First-principles data

r²SCAN run on Sc3ZnO (space group P63/m), nitrogen dopant on an oxygen site (N_O), 1 out of 6 finished: substitution energy = 2.21 eV
HSE run on HfAu5 (space group C2/m), neutral gold vacancy (V_Au) (site 3 of 3), Au-rich limit, 36-atom supercell (remark: doubtful: it includes the strain energy of another functional's geometry) finished: formation energy = 1.14 eV
rMS-RPBEl run on (110) TiTaMnIr surface (space group F-43m), slab thickness = 8.7 Å finished: density of states within about 0.2 eV of the Fermi level = 0.536 states/eV per atom
r²SCAN run on wurtzite-stannite Cu2HgGeS4 (space group Pmn21), Bi substituting for Ge, 1 in 4 finished: lattice constant a = 7.762 Å, lattice constant b = 6.641 Å, lattice constant c = 6.383 Å, mean distance from the doped site to its 4 nearest neighbours = 2.633 Å, change in volume per atom = 3.341 %
PET-OMat-S (machine-learned potential) run on PdBiSe (space group P213), (001) surface, 9.6 Å film finished: surface energy = 0.38 J/m2
GGA-PBEsol run on (010) BaZnIn surface (space group C2/m), slab thickness = 5.0 Å finished: density of states within about 0.2 eV of the Fermi level = 0.862 states/eV per atom
HSE run on NbV4Mn5 (space group P4/mmm) finished: density of states within about 0.2 eV of the Fermi level = 0.184 states/eV per atom
r²SCAN run on B11 TiAu (space group P4/nmm), Sc substituting for Au, 1 in 16 finished: lattice constant a = 3.330 Å, lattice constant c = 6.122 Å, mean distance from the doped site to its 14 nearest neighbours = 3.012 Å, change in volume per atom = 0.822 %
GGA-PBEsol run on (100) ordered Mg0.5Cd0.25Zn0.25O surface (space group I-42m), slab thickness = 7.1 Å finished: electron affinity = 5.97 eV
r²SCAN run on CaZn4Si3 (space group P4/mmm), neutral Zn-on-Si antisite (5-fold site), 32-atom cell finished: mean outward shift of the defect site's first shell of neighbours = -0.039 Å, largest shift of a host atom = 0.057 Å
HISS run on (001) CdSnGe2O6 surface (space group C2/c), slab thickness = 7.9 Å finished: calculated band gap = 2.85 eV
r²SCAN run on CaMg6ZnO8 (space group P4/mmm) finished: lattice constant a = 4.322 Å, lattice constant c = 8.556 Å
r2SCAN+SOC run on Sr4Pt2Cd6Al7Ga (space group I-42m) finished: calculated band gap = 0.00 eV
r²SCAN run on AgAlSiTe4 (space group I-4), neutral Al-on-Si antisite, 35-atom cell finished: mean outward shift of the defect site's first shell of neighbours = 0.081 Å, largest shift of a host atom = 0.081 Å
GGA-PBEsol run on D022 vanadium trialuminide (space group I4/mmm), magnesium dopant on an aluminum site (Mg_Al) (site 1 of 2), 1 out of 27 finished: substitution energy = 0.89 eV
r2SCAN+D3(BJ)-ATM run on (110) Mg2NbPd3 surface (space group P4/mmm), slab thickness = 6.2 Å finished: work function = 4.09 eV
GGA-PBEsol run on (010) Au2GeBi2 surface (space group P-1), slab thickness = 12.0 Å finished: work function = 4.12 eV
r²SCAN run on (001) RuInO4 surface (space group P2/c), slab thickness = 10.4 Å (remark: not the ground state) finished: surface energy = 1.46 J/m2
r²SCAN run on Li2MoOF5 (space group Cm) finished: lattice constant a = 4.894 Å, lattice constant b = 8.583 Å, lattice constant c = 4.518 Å
GGA-PBEsol run on Na2LaYSe4 (space group P2/m), neutral sodium vacancy (V_Na) (site 2 of 2), 32-atom simulation cell (remark: doubtful: the moment doesn't fit the electron count, so bands are partly filled on this k-mesh) finished: net spin moment of the cell = 0.643 μB, largest spin moment on one atom = 0.062 μB
HSE12 run on MoRh2Ni (space group Amm2) finished: calculated band gap = 0.00 eV
r2SCAN+D3(BJ) run on MgSn2O3 (space group Pmm2), freestanding sheet, 2L (remark: doubtful) finished: ionization potential = 3.38 eV
GGA-PBEsol run on La2Pd3ZnGe4 (space group P-4m2), neutral zinc self-interstitial (Zn_i), 30-atom simulation cell finished: density of states within about 0.4 eV of the Fermi level = 0.377 states/eV per atom
r2SCAN+D3(BJ) run on ScZrTi2P2 (space group I4mm), neutral Ti vacancy, 30-atom cell finished: density of states within about 0.4 eV of the Fermi level = 0.688 states/eV per atom
HSEsol run on SrIrIn2, (001) film, about 8 Å thick finished: calculated band gap = 0.00 eV
r²SCAN run on Sc3Ga4Ge2 (space group P-62m), (10-10) surface, 11.9 Å film finished: surface energy = 0.95 J/m2
rev-vdW-DF2 run on Rb4KF5 (space group I4/m), (100) surface, 8.8 Å film (remark: doubtful: it includes the strain energy of another functional's geometry) finished: surface energy = 0.35 J/m2
GGA-PBEsol run on titanium(IV) nitride (space group Pnma) finished: formation energy = -1.49 eV/atom
GGA-PBEsol run on La6Ir2CoAu (space group R3), lithium dopant on a gold site (Li_Au), 1 out of 4 finished: density of states within about 0.4 eV of the Fermi level = 0.810 states/eV per atom
HSE12+SOC run on hafnium dioxide, (110) thin film, ca. 11 Å thick finished: ionization potential = 6.93 eV
MGGAC run on (11-20) CsYSnCl6 surface (space group P312), slab thickness = 7.2 Å finished: electron affinity = 2.50 eV
r²SCAN run on (010) MgLa2Pt2Al3 surface (space group Cm), slab thickness = 10.8 Å finished: work function = 3.79 eV